Simulation summary

Compound & Symmetry & Theory & Field gradient Vzz (Ti) [×10²¹ V/m²] & Field gradient's asymmetry (Ti) & Quadrupole coupling size (Ti) [MHz] & Highest NQR line (Ti) [MHz] & Field gradient Vzz (Ta) [×10²¹ V/m²] & Field gradient's asymmetry (Ta) \\
\hline
monoclinic Rh3 Ta1 Ti2 & P2/m, monoclinic & DFT-r2SCAN & 1.00 & 0.65 & 5.98 & 1.22 & 5.04 & 0.04 \\